ZrAgZnSn in #47, Ta_Zr, on 1 of 8 sublattice sites by HSE12 → density of states N(E) averaged over approximately EF ± 0.4 eV 0.267 states/eV per atom
GeSi6C6Sn in #8 by PBEsol → density of states N(E) averaged over approximately EF ± 0.4 eV 0.082 states/eV per atom
Ba6GaSb2 in P31m, neutral O interstitial, 27-atom cell by r2SCAN-L → density of states N(E) averaged over approximately EF ± 0.4 eV 0.737 states/eV per atom
Cr3Si-type triniobium aluminide, Bi_Nb, on 1 of 24 sublattice sites by r2SCAN+SOC → density of states N(E) averaged over approximately EF ± 0.4 eV 0.944 states/eV per atom
Y2TeSe in P4mm, Cl substituting for Te, 1 in 8 by HISS → density of states N(E) averaged over approximately EF ± 0.4 eV 0.365 states/eV per atom
La2Mn5B4 in #69 by BEEF-vdW → density of states N(E) averaged over approximately EF ± 0.4 eV 0.712 states/eV per atom, spin polarization near the Fermi level -44.43 %, largest on-site spin moment 2.355 μB
Pd4GaAl3 in #146 by r2SCAN+SOC → density of states N(E) averaged over approximately EF ± 0.4 eV 0.260 states/eV per atom
ZrNi12 in #139, neutral Zr_Ni (10-fold site), 26-atom supercell by HSE06 → density of states N(E) averaged over approximately EF ± 0.4 eV 0.299 states/eV per atom, spin polarization near the Fermi level 1.09 %, net magnetic moment of the simulation cell (spin only) 15.71 μB, largest on-site spin moment 1.084 μB
NbW3Mo2 in #74 by HISS → density of states N(E) averaged over approximately EF ± 0.4 eV 0.306 states/eV per atom
D022 NbPd3 in I4/mmm by LDA → density of states N(E) averaged over approximately EF ± 0.4 eV 0.515 states/eV per atom
Ta2NbWS8 in #25, Br_S (site 4 of 4), on 1 of 32 sublattice sites by r2SCAN+D3(BJ)+SOC → density of states N(E) averaged over approximately EF ± 0.4 eV 0.451 states/eV per atom
Y4CNO2 in #139, neutral V_N, 32-atom supercell by PBEsol → density of states N(E) averaged over approximately EF ± 0.4 eV 0.244 states/eV per atom